Calculated properties

formula	space group	system	method	remark	result
monoclinic Nb<sub>2</sub>Zr<sub>4</sub>SiCN<sub>4</sub>	Cm, No. 8	-	PBEsol	-	atomic volume 14 Å^3/atom
trigonal ZrHfN<sub>2</sub>	P-3m1, No. 164	neutral interstitial N (N<sub>i</sub>), 32-atom cell, from the pure elements	LAK	doubtful: it includes the strain energy of another functional's geometry	formation enthalpy 3.6 eV
3C-SiC	F-43m, No. 216	(110) slab, 7.7 Å film, hydrogen-capped	PBE	-	nucleus-to-nucleus film thickness excluding hydrogen atoms 6.177 Å; shortest distance between non-H atoms 1.879 Å
cubic BiLiPd<sub>2</sub>	Fm-3m, No. 225	(110) slab, 6.8 Å film	PBEsol	-	mean nearest-neighbour (NN) spacing 2.654 Å; film thickness measured between the outermost atomic centers 4.903 Å; minimum atomic pair distance r<sub>min</sub> 2.502 Å